DFT results

We ran r²SCAN ΔSCF on Y on Hf's site next to interstitial Cu in monoclinic HfO2 in P21/c (charge -2, atom: O with 1 Cu at 2.00 Å, 2 Hf at 2.07 to 2.12 Å and 1 Y at 2.31 Å, 2.0 Å from the defect) (remark: such values missed their lab check) and found that its core-level O 1s binding-energy shift (relative to the same site in the perfect crystal) is -0.85 eV, its core-level O 1s binding-energy shift (relative to the mean over O's sites in the perfect crystal) is -1.10 eV, its initial-state part of the O 1s shift (relative to the same site in the perfect crystal) is -0.41 eV and its final-state (screening) part of the O 1s shift (relative to the same site in the perfect crystal) is -0.44 eV.